First-principles data

compound  case  functional  mean electron effective mass [electron masses]
orthorhombic zinc germanium nitride  -  rev-vdW-DF2  0.17
α-sodium cobalt oxide  +2% [1-100] uniaxial strain  PBEsol  1.09